{"compound": "MgIr2O4", "space_group": "Fd-3m", "system": "neutral Mg vacancy, 28-atom cell", "method": "GGA-PBEsol", "mean radial displacement of the defect's first coordination shell (positive outward) [Å]": 0.195, "largest atomic shift in the host crystal [Å]": 0.200}
{"compound": "wurtzite cuprous hydride", "system": "(10-10) face, 9.8 Å thin film", "method": "GGA-PBE", "remark": "doubtful: it includes the strain energy of another functional's geometry", "surface energy per unit area [J/m2]": 0.61}
{"compound": "TiSe", "system": "(001) film, about 9 Å thick, with B for the outermost Se", "method": "r²SCAN", "computed energy gap [eV]": 0.00}
{"compound": "caesium hexafluorobismuthate (CsBiF6)", "space_group": "R-3", "system": "(11-20) face, 8.2 Å thin film", "method": "PBE+D3(BJ)", "electron affinity (EA) [eV]": 6.78}
{"compound": "TeSe5", "space_group": "C2", "system": "(1 0 0) face, 10.5 Å thin film", "method": "PBE0@PBE", "electron affinity (EA) [eV]": 4.48}
{"compound": "TaNb2N3", "space_group": "P-6m2", "system": "neutral interstitial N (N(i)), 24-atom host supercell, chemical potentials taken from the elemental phases", "method": "GGA-PBEsol", "E_f [eV]": 4.81}
{"compound": "alpha-zinc(II) chloride", "system": "(1 1 0) face, 7.8 Å thin film", "method": "HSE06@PBE", "computed Eg (direct) [eV]": 5.363}
{"compound": "CsBSe3", "space_group": "P21/c", "system": "(001) surface, 6.1 Å film", "method": "GGA-PBE", "ionization potential [eV]": 4.50}
{"compound": "ordered In0.4Ga0.6P", "space_group": "Cm", "system": "(0 1 0) face, 6.0 Å thin film", "measured": "In0.4Ga0.6P (alloy, F-43m): band gap 1.85 eV (approximate; 30-35 nm film made by In ion implantation of GaP(111) and annealing)", "method": "HSE06@PBE", "computed Eg (direct) [eV]": 1.609}
{"compound": "NbSi2", "system": "(0001) film, about 13 Å thick, with Hf for the outermost Nb", "method": "LDA", "D(E) averaged from about 0.2 eV below to about 0.2 eV above EF [states/eV per atom]": 0.576}
{"compound": "L12 AuPd3", "space_group": "Pm-3m", "system": "(111) surface, 6.8 Å film", "method": "GGA-PBE", "computed energy gap [eV]": 0.00}
{"compound": "BaScO2I", "space_group": "C2/c", "system": "Te-on-I substitution (Te(I)), 1/6 substitution", "method": "r²SCAN", "total magnetization of the cell [μ_B]": 1, "largest on-site spin moment [μ_B]": 0.613}